First-principles data

With optB86b-vdW on r2SCAN geometries, we obtain for Ru migration by the vacancy mechanism in HfN (Fm-3m) (on Hf's site, paired with a vacancy of Hf) (remark: not checked against measurements; a lower path may be missing; activation energies built on it missed their lab check) a migration energy for three-dimensional diffusion of 2.71 eV and a highest saddle-point energy for solute jumps, relative to the most stable solute–vacancy pair of 2.71 eV.

Calculations on gaseous PbCl⁻ (triplet, anion of: lead monochloride) with ωB97X-D3(BJ) yield a Hirshfeld charge on Pb of -0.50 e, a Hirshfeld charge on Cl of -0.50 e, a Hirshfeld spin population on the Pb atom of 1.91 and a Hirshfeld spin population on the Cl atom of 0.09.